Compound & Symmetry & Method & Remark & Average electron effective mass [m₀] \\
\hline
YInSe$_{2}$ & R$\bar{3}$m, #166 & LDA & - & 0.59 \\
SrLaAgS$_{3}$ & C2/m, #12 & GGA-PBEsol & - & 0.45 \\
Ag$_{2}$Mg$_{2}$In$_{2}$TeSe$_{5}$ & P1, #1 & HSE06 & - & 0.15 \\
Cs$_{4}$Ag$_{2}$PAs & Amm2, #38 & GGA-PBEsol & doubtful & 0.36 \\
Hg2Al3GaSe4 & Cm & mTASK & doubtful & 0.47 \\
Hg$_{3}$Zn$_{2}$Te$_{5}$ & Imm2, #44 & r2SCAN+D4 & doubtful: the gap is so narrow that the bands may be inverted & 0.03 \\
Mg$_{4}$SSe$_{2}$Te & P$\bar{4}$m2, #115 & mBEEF & - & 0.26 \\
W$_{2}$Se$_{3}$Te & Imm2, #44 & r2SCAN+rVV10 & - & 0.46 \\